Calculated properties

Calculations on In5Sr3 in Cmcm with r²SCAN yield a reflectivity at 450 nm of 60 %, a reflectivity at 550 nm of 60 %, a reflectivity at 633 nm of 56 % and a reflectivity at 650 nm of 57 %.

With r²SCAN, we obtain for ordered SrMg0.8Zn0.2 in P4/mmm a mean Sr Bader volume of 25.0 Å³, a mean Mg Bader volume of 46.6 Å³ and a mean Zn Bader volume of 41.5 Å³.